{"compound": "Sc11Nb3O24", "space_group": "#1", "system": "oxygen-site vacancy, crystallographic site 1a located at 0.31, 0.76, 0.12", "method": "r2SCAN with HSE06 band edges", "remark": "further charges may be stable", "charge-state transition level (2+/+) referenced to the VBM [eV]": 3.51, "charge-state transition level (2+/+) under the CBM [eV]": 1.01, "charge-state transition level (+/0) referenced to the VBM [eV]": 4.03, "charge-state transition level (+/0) under the CBM [eV]": 0.50}
{"compound": "LiBa2GaS4(10-1) slab", "space_group": "#11", "system": "Li termination above Ba, from the bulk band edges", "method": "HSE06", "CBM depth below vacuum [eV]": 1.56}
{"compound": "Cu2IrO5", "space_group": "C2/c", "system": "(132) surface, ending in Cu0.5O (out of Cu2IrO5) over Cu1.5IrO4 (out of Cu2IrO5) and Cu2IrO5", "method": "r2SCAN", "workfunction [eV]": 5.94}
{"compound": "Zr4Pd2O", "space_group": "Fd-3m", "system": "(110) surface, ending in Zr2Pd over ZrO", "method": "r2SCAN", "workfunction [eV]": 3.61}
{"compound": "NiPt2(101) slab", "space_group": "#139", "system": "Pt termination above Pt and, on the other side, Ni termination above Pt", "method": "r2SCAN", "mean E_surf [J/m2]": 2.09, "half the trace of the mean surface stress tensor (tensile positive) [N/m]": 1.9}
{"compound": "Ga4Sb3As", "space_group": "P-43m", "system": "self-trapped electron", "method": "r2SCAN+rVV10", "remark": "no self-trapped carrier was found", "stabilisation energy of the self-trapped state [eV]": 0.00}
{"compound": "α-quartz SiO2", "space_group": "P3221", "system": "Ga on Si's site next to Ga on Si's site", "method": "PBE0", "remark": "the host may rearrange around Ga_Si–Ga_Si(+1)", "pairing energy for (Ga_Si-Ga_Si)^+ formed from Ga_Si^0 + Ga_Si^+ (positive means attraction) [eV]": 0.96}
{"compound": "β-La2WO6", "system": "interstitial hydrogen", "method": "r2SCAN with HSE06 band edges", "charge-state transition level (+/-) referenced to the VBM [eV]": 3.55, "charge-state transition level (+/-) under the CBM [eV]": 1.19}
{"compound": "beta-gallium oxide", "space_group": "#12", "system": "tin-on-gallium substitution neighboring a magnesium-on-gallium substitution", "method": "HSE06", "pairing energy for (Mg_Ga-Sn_Ga)^+ formed from Mg_Ga^0 + Sn_Ga^+ (positive means attraction) [eV]": 0.18, "pairing energy for (Mg_Ga-Sn_Ga)^0 formed from Mg_Ga^- + Sn_Ga^+ (positive means attraction) [eV]": 0.48}
{"compound": "CaF2", "space_group": "Fm-3m", "system": "(331) surface, ending in F over Ca", "experimental value": "CaF2 (Fm-3m): surface energy 0.45 J/m² (298 K)", "method": "r2SCAN", "surface energy [J/m2]": 0.65}
{"compound": "YMgScSe4", "space_group": "Imma", "system": "(110) surface, ending in half a plane of Mg over Se, from the bulk band edges", "method": "HSE06", "CBM depth below vacuum [eV]": 3.91}
{"compound": "2H-copper aluminum oxide", "space_group": "#194", "system": "fluorine-on-oxygen substitution", "method": "HSE06", "charge-state transition level (+/0) referenced to the VBM [eV]": 2.81, "charge-state transition level (+/0) under the CBM [eV]": 0.68, "charge-state transition level (0/-) referenced to the VBM [eV]": 3.36, "charge-state transition level (0/-) under the CBM [eV]": 0.13}
{"compound": "LiCuCO3", "space_group": "#14", "system": "antisite lithium on the copper sublattice, growth conditions giving the lowest defect formation energy", "method": "r2SCAN with HSE06 band edges", "formation energy E_f of the defect with charge 0 for a Fermi level at the top of the valence band [eV]": 0.43, "formation energy E_f of the defect with charge -1 for a Fermi level at the top of the valence band [eV]": 3.44, "formation energy E_f of the defect with charge -2 for a Fermi level at the top of the valence band [eV]": 6.11}
{"compound": "CaRh2Sn2(101) slab", "space_group": "#129", "system": "a half-occupied layer of Ca termination above RhSn", "method": "r2SCAN", "workfunction [eV]": 3.53}
{"compound": "tetragonal TaRu(101) slab", "system": "TaRu termination above TaRu", "method": "r2SCAN", "shift of the outer Ta atoms toward the vacuum, relative to the slab midplane [Å]": 0.02, "shift of the outer Ru atoms toward the vacuum, relative to the slab midplane [Å]": -0.21}
{"compound": "Ag2CdSiTe4", "space_group": "#121", "system": "antisite silver on the cadmium sublattice", "method": "HSE06", "charge-state transition level (0/-) referenced to the VBM [eV]": 0.04, "charge-state transition level (0/-) under the CBM [eV]": 1.07}